Cr3Co3C (space group #227) by DFT (PBE) => net spin moment 0.47 μ_B/atom
Ti2NbVO8 (space group #10) by HSE06 hybrid DFT => net spin moment 0.17 μ_B/atom
Mg2Fe3Ge (space group R-3m) by WC => net spin moment 0.95 μ_B/atom
Sr2FeAsO6 (space group #87), AFM stacking of FM (110) layers by r2SCAN meta-GGA => net spin moment 0.00 μ_B/atom
Mn2CoSi (space group #216) by M06-SX (remark: doubtful: the cells may be in different spin or electronic states, so their differences needn't come from the stated change) => net spin moment 0.59 μ_B/atom
Ba2FeTaO6 (space group #123), biaxially strained by +0.8% in the (001) plane by GAM (remark: not the ground state) => net spin moment 0.47 μ_B/atom
CrCo3 (space group #139), biaxially strained by +1% in the (001) plane by r2SCAN meta-GGA => net spin moment 1.29 μ_B/atom
NiAg (space group #51) by HSE06 hybrid DFT => net spin moment 0.46 μ_B/atom
RuTi2O6 (space group #149), under biaxial strain of +1.5% in the (0001) plane, other dimensions fixed by r2SCAN meta-GGA => net spin moment 0.22 μ_B/atom
Pt2RhCo4Ni (space group P4/mmm) by HLE17 => net spin moment 1.22 μ_B/atom
alpha-oxygen (O), P = 4.5 GPa by HSE06+D3 => net spin moment 1.00 μ_B/atom
Mn6GaGe (space group #123), biaxially strained by -2% in the (100) plane by HSE06 hybrid DFT => net spin moment 0.99 μ_B/atom
Fe8Ag (space group #139), in the ferromagnetic phase by BEEF-vdW => net spin moment 2.28 μ_B/atom
Mn2Ir3Ge (space group #164), P = 6 GPa by DFT (PBEsol) => net spin moment 1.48 μ_B/atom
Cu2CrGeSe4 (space group I-42m), +3% biaxial strain in the (001) plane by r2SCAN meta-GGA => net spin moment 0.50 μ_B/atom
Fe3Al4 (space group #12) by r2SCAN meta-GGA => net spin moment 0.00 μ_B/atom
PbMn2Cl6 (space group #162), uniaxial strain ∥ [0001]: -2% by HSE06 hybrid DFT => net spin moment 1.11 μ_B/atom
IrAsO2F6 (space group #65) by r2SCAN+D3(BJ) => net spin moment 0.20 μ_B/atom
YFe4Cu3O12 (space group #204), parallel magnetic moments by mBEEF => net spin moment 0.62 μ_B/atom
Au3Ag4Co2In3 (space group #156) by HSE06 hybrid DFT => net spin moment 0.31 μ_B/atom
UPd2Ge2 (space group #139) by r2SCAN meta-GGA => net spin moment 0.00 μ_B/atom
Ti2Co4CuRh (space group #123) by DFT (PBEsol) => net spin moment 0.11 μ_B/atom
IrAlO4 (space group Pmmm), Pmmm order with 50% unlike pairs by HSE06 hybrid DFT (remark: doubtful) => net spin moment 0.03 μ_B/atom
Ti2Cr6C4AsP3 (space group #8) by HSE06 hybrid DFT => net spin moment 0.93 μ_B/atom